| Compound | Space group | Case | Method | Remark | ²⁷Al isotropic hyperfine coupling constant [MHz] | Axial hyperfine coupling constant b of ²⁷Al with A∥ = a + 2b [MHz] |
|---|---|---|---|---|---|---|
| alpha-Al2O3 | R-3c | interstitial H, charge 0, spin 1/2, about S6 symmetry, nucleus: Al with 6 O at 1.89 to 1.97 Å and 1 H at 1.93 Å, 1.93 Å from the atom with the most spin, mean of 2 alike | DD-PBE0 on HSE06 geometries | this charge is never the stable one; the isotropic part lacks core polarization | -28.1 | 2.91 |
| aluminum nitride | - | Si_{N}, charge 0, spin 1/2, about C1 symmetry, nucleus: Al with 3 N at 1.87 to 1.88 Å and 1 Si at 2.22 Å, 2.22 Å from the atom with the most spin | HSE06 | the isotropic part lacks core polarization | -14.9 | 1.18 |
| silicon | - | Al_{Si}-Au_{Si} complex, charge -1, spin 1/2, about Cs symmetry, nucleus: Al with 3 Si at 2.43 to 2.44 Å and 1 Au at 2.53 Å, part of the defect, 3.77 Å from the atom with the most spin | DD-PBE0 on HSE06 geometries | the isotropic part lacks core polarization | -8.95 | -0.78 |
| HfO2 | Pca21 | Al on Hf's site, charge 0, spin 1/2, about C1 symmetry, nucleus: Al with 6 O at 1.91 to 2.01 Å, part of the defect, 1.97 Å from the atom with the most spin | PBEsol on HSE06 geometries | a lower, rearranged state exists; the electron may be partly the host's own; the isotropic part lacks core polarization | -21.9 | 0.66 |